DFT results

| Compound | Symmetry | Method | Remark | Result |
|---|---|---|---|---|
| C3H12F3N | Pnma, No. 62 | r2SCAN+rVV10 shifted to the HSE06 gap | - | static index of refraction (electronic only) 1.44; high-frequency dielectric constant ε_∞ 2.07; index of refraction n for 589 nm light 1.44; birefringence in the long-wavelength limit 0.010; double refraction for 589 nm light 0.010; reciprocal dispersive power 97 |
| Cs3TbF6 | Fm-3m, No. 225 | r2SCAN shifted to the HSE06 gap | 4f levels left out | static index of refraction (electronic only) 1.47; high-frequency dielectric constant ε_∞ 2.15; index of refraction n for 589 nm light 1.47; reciprocal dispersive power 81; direct absorption edge (α = 1 μm⁻¹) 7.89 eV; calculated absorption onset relative to the band gap 0.22 eV |
| Rb4AgNp3O12 | Im-3m | r2SCAN shifted to the HSE06 gap | - | static index of refraction (electronic only) 2.07; high-frequency dielectric constant ε_∞ 4.30; index of refraction n for 589 nm light 2.15; direct absorption edge (α = 1 μm⁻¹) 3.27 eV; calculated absorption onset relative to the band gap 0.76 eV; direct absorption edge (α = 10 μm⁻¹) 3.95 eV |
| Mg3IrO6 | R-3, No. 148 | r2SCAN shifted to the HSE06 gap | - | static index of refraction (electronic only) 2.44; high-frequency dielectric constant ε_∞ 5.96; index of refraction n for 589 nm light 3.30; birefringence in the long-wavelength limit 0.029; double refraction for 589 nm light 0.273; direct absorption edge (α = 1 μm⁻¹) 2.09 eV |
| CsNaPtF6 | P312, No. 149 | r2SCAN shifted to the HSE06 gap + spin-orbit coupling | - | static index of refraction (electronic only) 1.47; high-frequency dielectric constant ε_∞ 2.18; index of refraction n for 589 nm light 1.49; birefringence in the long-wavelength limit 0.003; double refraction for 589 nm light 0.004; reciprocal dispersive power 54 |
| Pb15TiO17 | Pmm2, No. 25 | r2SCAN+rVV10 shifted to the HSE06 gap | - | static index of refraction (electronic only) 2.44; high-frequency dielectric constant ε_∞ 5.93; index of refraction n for 589 nm light 2.58; birefringence in the long-wavelength limit 0.096; double refraction for 589 nm light 0.121; direct absorption edge (α = 1 μm⁻¹) 3.32 eV |
| TlAgMoO5 | C2/c, No. 15 | r2SCAN shifted to the HSE06 gap | - | static index of refraction (electronic only) 2.15; high-frequency dielectric constant ε_∞ 4.62; index of refraction n for 589 nm light 2.29; birefringence in the long-wavelength limit 0.150; double refraction for 589 nm light 0.222; direct absorption edge (α = 1 μm⁻¹) 2.50 eV |
| La2BiO5 | C2 | r2SCAN shifted to the HSE06 gap | - | static index of refraction (electronic only) 2.12; high-frequency dielectric constant ε_∞ 4.51; index of refraction n for 589 nm light 2.24; birefringence in the long-wavelength limit 0.051; double refraction for 589 nm light 0.038; direct absorption edge (α = 1 μm⁻¹) 2.57 eV |
| Ag2PdAuI6 | P-1, No. 2 | r2SCAN+rVV10 shifted to the HSE06 gap | - | static index of refraction (electronic only) 3.78; high-frequency dielectric constant ε_∞ 14.3; index of refraction n for 589 nm light 2.22; birefringence in the long-wavelength limit 1.429; double refraction for 589 nm light 0.995; direct absorption edge (α = 1 μm⁻¹) 0.65 eV |
| AgCuZrTe3 | C2/m, No. 12 | r2SCAN+rVV10 shifted to the HSE06 gap | - | static index of refraction (electronic only) 3.65; high-frequency dielectric constant ε_∞ 13.3; index of refraction n for 589 nm light 3.96; birefringence in the long-wavelength limit 0.356; double refraction for 589 nm light 0.579; direct absorption edge (α = 1 μm⁻¹) 0.81 eV |
| Cs2TlNiOF5 | I4mm, No. 107 | r2SCAN+U shifted to the HSE06 gap | - | static index of refraction (electronic only) 1.71; high-frequency dielectric constant ε_∞ 2.92; index of refraction n for 589 nm light 1.74; birefringence in the long-wavelength limit 0.135; double refraction for 589 nm light 0.149; reciprocal dispersive power 26 |
| C10H6O6 | C2/c, No. 15 | r2SCAN+rVV10 shifted to the HSE06 gap | - | static index of refraction (electronic only) 1.82; high-frequency dielectric constant ε_∞ 3.33; index of refraction n for 589 nm light 1.92; birefringence in the long-wavelength limit 0.483; double refraction for 589 nm light 0.631; reciprocal dispersive power 9.3 |